DFT results

Compound  Space group  Case  Theory  Remark  Result  experiment
CaMgP  I4/mmm  neutral Mg-site vacancy (V_Mg), 30-atom supercell, referenced to the pure elements  LDA  doubtful: it includes the strain energy of another functional's geometry  E_form 0.54 eV  -
CaZrSi2O7  C2  Sb replacing Si (Sb_Si), 1-in-6 replacement  HSE06  -  substitution energy 6.90 eV  -
Ni5Si3  P63/mcm  V substituting for Ni (8-fold site), 1 in 20  HSE06  -  substitution energy 0.65 eV  -
HgCoC4N4Se4  I-4  B replacing C (B_C), doped with 25% boron  HSE06  doubtful: it relaxed to a cell whose proportions differ from the given one's by over 8%  calculated maximum bandgap in the neighbourhood of the Fermi energy 1.859 eV; calculated occupied-unoccupied gap 1.102 eV; M_tot per cell 4 Bohr magnetons; maximum site-projected spin moment 2.668 Bohr magnetons  -
dimagnesium cobalt pentahydride (Mg2CoH5)  P4/nmm  Ir replacing Co (Ir_Co), 1-in-8 replacement  HSE06  -  calculated maximum bandgap in the neighbourhood of the Fermi energy 1.297 eV; calculated occupied-unoccupied gap 1.297 eV  undoped Mg2CoH5 (P4/nmm): band gap 2.0 eV (empty Mg p-states to valence band edge, X-ray absorption and emission)
(11-20) Zr4CSb2As surface  P-3m1  t_film = 7.2 Å  PET-OMAD-S (machine-learned potential)  -  specific surface energy 1.60 J/m^2  -
Zr2TiGeO8  I-4  Sb substituting for Ge, 1 in 4  r²SCAN+rVV10  -  substitution energy 3.23 eV  -
SrRuGe3  P63/mmc  -  r2SCAN  -  lattice parameter a 6.159 Å; length of lattice vector c 5.904 Å; density 6.963 g/cc; average nearest-neighbour interatomic distance 2.642 Å; separation of the closest pair of atoms 2.530 Å  -